* (101̄0) Mg₅Bi surface [P6̄2m], 9.6 Å slab: PBEsol (remark: doubtful) DOS within ~0.2 eV of EF 0.608 states/eV per atom
* (110) CaSc₄Ni₅ surface [P4/mmm], 9.0 Å slab: r²SCAN+rVV10 DOS within ~0.2 eV of EF 0.620 states/eV per atom
* (010) SrLaO₄ surface [Cm], 4.1 Å slab: PBEsol DOS within ~0.2 eV of EF 1.127 states/eV per atom
* (112̄0) Hf₄AuZnN₂ surface [P6̄m2], 8.0 Å slab: HSE06 DOS within ~0.2 eV of EF 0.377 states/eV per atom
* (110) Ta₃In surface [P4/mmm], 4.8 Å slab: HSE06 (remark: doubtful) DOS within ~0.2 eV of EF 0.603 states/eV per atom
* ZrPtGa2 [Pnma], (001) surface, 4.9 Å film: vdW-DF3-opt2 DOS within ~0.2 eV of EF 0.598 states/eV per atom
* (101̄0) C14 HfFe₂ surface, 8.4 Å slab: r²SCAN+rVV10 DOS within ~0.2 eV of EF 0.751 states/eV per atom, spin polarization around the Fermi energy -28.93 %, highest spin magnetic moment among all atomic sites 2.987 μ_B
* (100) SrHfIr₂Al surface [I4̄m2], 12.7 Å slab: HSE06 DOS within ~0.2 eV of EF 0.426 states/eV per atom
* (101) CaAu₄Ag₂ surface [I4/mmm], 12.8 Å slab: rev-vdW-DF2 DOS within ~0.2 eV of EF 0.311 states/eV per atom
* (112̄0) Ta₂VC₂ surface [R3̄m], 7.7 Å slab: PBEsol DOS within ~0.2 eV of EF 0.698 states/eV per atom
* Mn₂Ag₂AlS₆, (010)-cut slab, ≈10-Å-thick layer, indices in the ordered crystal's lattice basis: WC DOS within ~0.2 eV of EF 0.480 states/eV per atom, spin polarization around the Fermi energy -17.14 %, highest spin magnetic moment among all atomic sites 3.133 μ_B
* (100) AgAl surface [P4/mmm], 12.8 Å slab: PBEsol DOS within ~0.2 eV of EF 0.318 states/eV per atom
* (001) oP10-CrB₄ surface, 5.7 Å slab: BEEF-vdW DOS within ~0.2 eV of EF 0.506 states/eV per atom
* LaScAgGa, (110)-cut slab, around 13 Å in thickness: PBEsol DOS within ~0.2 eV of EF 0.949 states/eV per atom
* Cu2FeAlO4 [P-3m1], (11-20) surface, 7.0 Å film: PBEsol DOS within ~0.2 eV of EF 0.295 states/eV per atom, spin polarization around the Fermi energy -78.45 %, highest spin magnetic moment among all atomic sites 3.358 μ_B
* (100) YHfSb surface [P4/nmm], 8.5 Å slab: r²SCAN+rVV10 DOS within ~0.2 eV of EF 1.022 states/eV per atom
* Sr₂NiGe [R3m]: PBEsol DOS within ~0.2 eV of EF 0.871 states/eV per atom, mean magnitude of the group velocity on the Fermi surface 2.442 10⁵ m/s, Voigt–Reuss–Hill shear modulus 10.83 GPa, Hill Young's modulus EH 28.48 GPa, single-crystal elastic constant C11 68.53 GPa, single-crystal elastic constant C12 25.57 GPa
* Ta2Ni3Ge [P63/mmc], (10-10) surface, 4.2 Å film: HSE12 DOS within ~0.2 eV of EF 0.586 states/eV per atom
* AuPb3 [I-42m], (101) surface, 8.0 Å film: r²SCAN (remark: doubtful) DOS within ~0.2 eV of EF 0.422 states/eV per atom
* (100) TiAl₆ surface [C2/m], 14.2 Å slab: HSE06 DOS within ~0.2 eV of EF 0.397 states/eV per atom
* TiNi2Al5 [I4/mmm], (100) surface, 7.8 Å film: HSE06 DOS within ~0.2 eV of EF 0.364 states/eV per atom
* TiZnGa, (112̄0)-cut slab, about 8 Å thick, with indium in place of the outermost gallium: HSE06 DOS within ~0.2 eV of EF 0.387 states/eV per atom
* Pd₅Sn [C2/m]: OFR2 DOS within ~0.2 eV of EF 0.722 states/eV per atom
* (0001) Fe₇Ni₂ surface [P3̄m1], 21.9 Å slab: r²SCAN-L DOS within ~0.2 eV of EF 0.952 states/eV per atom, spin polarization around the Fermi energy -67.46 %, highest spin magnetic moment among all atomic sites 2.851 μ_B